First-principles data

We ran r2SCAN on the (001) surface of Zr2In (space group C2/m) (20.7 Å film) and found that its electron work function is 3.62 eV.

When Li on a lattice site (Li_W) (12-fold site) in A15 W (1 in every 32 substituted) is calculated with r2SCAN, the cell length a is 5.039 angstrom, the average distance from the dopant site to its 12 nearest neighbors is 2.793 angstrom and the relative change in volume per atom is -0.796 %.

When GaScO3 (space group R3c) is calculated with r2SCAN, the ΔE_f is -2.95 eV/atom.

When the Au6 Bi2 Ge1(0001) surface (space group P-3m1, #164) (11.6 Å slab) is calculated with PBEsol, the N(E) within ~0.2 eV of E_F is 0.390 states/eV per atom.